| crystal | case | functional | remark | mean Born effective charge of Zn along a [e] | mean Born effective charge of Zn along b [e] | mean Born effective charge of Zn along c [e] | mean Born effective charge of Ta along a [e] | mean Born effective charge of Ta along b [e] | mean Born effective charge of Ta along c [e] |
|---|---|---|---|---|---|---|---|---|---|
| perovskite CaTiO3 with 1 Zn for Ti and 2 Ta for Ti in 8 formula units | lowest arrangement found, stress-free, space group P1, pseudocubic axes a ≤ b ≤ c | PBEsol on r2SCAN+rVV10 geometries | not checked against measurements | 2.79 | 2.80 | 2.94 | 6.86 | 6.90 | 7.71 |